First-principles data

zinc-blende boron phosphide, nitrogen in an interstitial position, defect charge of +1
functional: DFT-PBEsol
remark: from a small supercell, whose images affect the defect strongly
distance from N to B (the nearest B): 1.41 Å
stretching force constant between N and B (the nearest B): 31.2 eV/Å²
distance from N to P (the 2 nearest P): 1.70 Å
stretching force constant between N and P (the 2 nearest P): 15.5 eV/Å²